[r2SCAN+rVV10] hydroxylated α-cristobalite SiO₂(101) (single silanols, 4.9 OH/nm²), band of the O-H stretch of OH bonded to Hf and Si (one mode per cell) at the reacting site before the step Hf-O-H* + InMe3 → Hf-O-InMe2* + CH4 (earlier: HfCl4 binds at O-H and loses Cl as HCl, then H2O replaces the grafted group's Cl with OH, releasing HCl (three times)), slab model with a cell area of 1.6 nm²: mean length of the stretching bonds = 0.969 Å, Cartesian force constant between the bond's two atoms (along the bond) = 46.2 eV/Å²